Calculated properties

compound	symmetry	method	volume [Å³ per atom]
ordered Mg0.4Cd0.2Zn0.4O	#166	BEEF-vdW	10.8
Al4ScTi2	#139	GGA-PBEsol	17.2